Simulation summary

Task: estimate the HISS result for the (0001) AlBa₃N₃ surface [P6₃/m] (thickness t = 11.1 Å) (remark: doubtful: it includes the strain energy of another functional's geometry).
Answer: surface energy γ 0.43 J/m²